In experiments on bulk SrCl2 (Fm-3m), the band gap is 7.5 eV. HSE06@PBE gives the (010) face of SrCl2 (space group Pnnm) (6.6 Å thick layer) a theoretical band gap of 6.5 eV. GGA-PBEsol gives the (11-20) face of NbMoAs2 (space group P-6m2) (9.5 Å thick layer) a theoretical band gap of 0.0 eV. GGA-PBE gives a sheet of Mo2TeSe3 a theoretical band gap of 0.0 eV. HSEsol predicts that a (100) film of KAlF4 (approximately 7 Å thick, indexed in the unit cell of the ordered structure) has a theoretical band gap of 8.5 eV. GGA-PBEsol predicts that the (100) face of Y2Pd2Pb (space group P4/mbm) (3.9 Å thick layer) has a theoretical band gap of 0.0 eV. In the lab, WMoC2 (hexagonal, P-6m2) shows a band gap of 0 eV (a metal, no gap). GGA-PBE gives WMoC2 (space group Imm2) a theoretical band gap of 0.0 eV. r2SCAN0 gives MgCdGe2O6 (space group R3) a theoretical band gap of 5.5 eV. SCAN gives a sheet of SnGeSe2 (space group P2_1/m) (2 monolayers) a theoretical band gap of 0.8 eV.